Computed values

Calculations on a surface Al atom (bonded to F and 4 O, and to Cl of the adsorbate; 1.8 Å below the adsorbate-free surface's top heavy atom) beside intact adsorbed SiH2Cl2 on amorphous Al2O3 with 7.2 F per nm² (coverage 0.90 per nm²) with r2SCAN ΔSCF on r2SCAN+rVV10 geometries (remark: its lab check passed, but had no case like this; one small patch, and a learned potential made the glass; the surface is metastable, as it has a lower form) yield an Al 2p3/2 CLS relative to the substrate component of 0.74 eV, an initial-state term of ΔEB(Al 2p3/2) relative to the substrate line of 0.70 eV and a core-hole screening contribution to the Al 2p3/2 BE shift relative to the substrate signal of 0.04 eV.
Calculations on a surface Al atom (bonded to 6 Ru and 2 Al, and to F of the adsorbate; 0.2 Å above the adsorbate-free surface's top heavy atom; one of 2 alike) beside intact adsorbed TiF4 on bare RuAl(110) (coverage 1.00 per nm²) with r2SCAN ΔSCF on r2SCAN+rVV10 geometries (remark: its lab check passed, but had no case like this) yield an Al 2p3/2 CLS relative to the substrate component of 0.74 eV, an initial-state term of ΔEB(Al 2p3/2) relative to the substrate line of 0.77 eV and a core-hole screening contribution to the Al 2p3/2 BE shift relative to the substrate signal of -0.03 eV.
With RPBE ΔSCF on r2SCAN+rVV10 geometries, we obtain for a surface Al atom (bonded to 6 Ni and 4 Al, and to O of the adsorbate; level with the adsorbate-free surface's top heavy atom; one of 2 alike) beside reacted H2O2 (split into 2 × OH (on Al and Ni)) on bare NiAl(110) (coverage 1.08 per nm²) (remark: its lab check passed, but had no case like this; other products may be lower) an Al 2p3/2 CLS relative to the substrate component of 0.46 eV.
Calculations on a surface Al atom (bonded to 3 N, and to C of the adsorbate; level with the adsorbate-free surface's top heavy atom) beside intact adsorbed AlMe2Cl on bare AlN(10-10) (coverage 1.08 per nm²) with HSE06 ΔSCF on r2SCAN+rVV10 geometries (remark: its lab check passed, but had no case like this; at best metastable, as a reacted form is lower) yield an Al 2p3/2 CLS relative to the substrate component of 0.80 eV.